First-principles data

| Crystal | Space group | System | Theory | Electron affinity (EA) [eV] |
|---|---|---|---|---|
| thallium gallium telluride (TlGaTe2) | I4/mcm | (101) face, Te-terminated, with TlGa beneath, from the bulk band edges | hybrid DFT (HSE06) | 4.0 |
| C14H16Ag2F6N6O8S2 (20-1) | C2/m | F-terminated, with C, 2 F, 2 O, S, 2 H, OH, O, H, 2 H, CH2 and 3 C beneath, from the bulk band edges | hybrid DFT (HSE06) | 3.8 |
| AgGeTaO5 (001) | C2/c | terminated by a half-occupied layer of AgGeO, with O beneath, from the bulk band edges | hybrid DFT (HSE06) | 4.2 |
| MgCd2Se2S (110) | Cmc21 | MgCdSeS-terminated, with CdSe beneath, from the bulk band edges | r2SCAN+rVV10 | 4.2 |
| beta-K2SO4-type Rb2CoCl4 (001) | - | Rb-terminated, with 2 Cl beneath, from the bulk band edges | hybrid DFT (HSE06) | 2.1 |
| Ag2SnTeS2 (110) | Cmc21 | AgSnTeS-terminated, with Ag beneath, from the bulk band edges | hybrid DFT (HSE06) | 4.7 |
| lanthanum magnesium oxide (La2MgO4) | Cmce | (010) face, O-terminated, with La beneath, from the bulk band edges | hybrid DFT (HSE06) | 0.5 |
| strontium nickel scandium oxide (Sr3NiScO6) | C2/c | (001) face, terminated by a half-occupied layer of Ni, with O beneath, from the bulk band edges | hybrid DFT (HSE06) | 3.2 |